Simulation summary

tetragonal tungsten silicide (No. 139), neutral Si-site vacancy, tungsten-rich, 27 atoms/cell by PBEsol → formation energy 2.19 eV
CdMgTe2 (P3m1), (11-20) surface, 4.6 Å film by HSE06@PBE → ionization potential (IP) 6.28 eV
GaB₂N₃ (No. 44) by r2SCAN → lattice parameter a 2.734 Å, b lattice parameter 8.245 Å, c 3.972 Å, crystallographic density D_x 4.947 g/cc, average nearest-neighbor distance ⟨d_NN⟩ 1.623 Å, shortest nearest-neighbor distance 1.564 Å
TaWN2 (P3m1), neutral W vacancy, under -1.2% of biaxial strain in the (0001) plane, 36-atom cell by PBEsol → electronic density of states near the Fermi level (within about 0.4 eV) 0.224 states/eV per atom
Hf3CN2 (Immm), (010) surface, 9.1 Å film by revPBE → WF 2.32 eV
HfZrTi2O8 (Pm), neutral O vacancy (site 1 of 8), 24-atom cell by PBE → calculated widest gap in the density of states around E_F 2.639 eV, calculated E_LUMO − E_HOMO 0.581 eV
HfSiC2 (R3m), (11-20) surface, 6.6 Å film by PBE0@PBE → ionization potential (IP) 4.54 eV
InGaPAs (Pmm2), neutral As-on-P antisite, 32-atom cell by r2SCAN → average outward relaxation of the first-neighbor shell around the defect 0.063 Å, maximum atomic displacement in the host lattice 0.067 Å
body-centered cubic molybdenum by WC → electronic density of states near the Fermi level (within about 0.2 eV) 0.634 states/eV per atom, average band velocity magnitude at E_F 7.746 10⁵ m/s
InGa2P2As (Imm2), (010) surface, 6.0 Å film by PBEsol → surface energy σ 0.78 J m-2
LiAuAsCl (No. 59), (010) surface, film thickness 11.9 Å by PBE+D3(BJ) → WF 4.77 eV
RhCuAl2 (P4/mmm) by PBE → lattice parameter a 2.994 Å, c 6.011 Å